First-principles data

compound & symmetry & theory & remark & ΔE$_f$ [eV atom⁻¹] \\
\hline
CdSiBr$_6$ & R$\bar{3}$ & WC & - & -0.85 \\
CsGaCl3 & Fm-3m & DFT (LDA) & - & -1.62 \\
RhMn$_5$ & Amm2 & DFT (r2SCAN) & doubtful: a missing or small moment may come from starting with too little spin, or none & 0.42 \\
ScTaO4 & Cmmm & rSCAN & - & -3.48 \\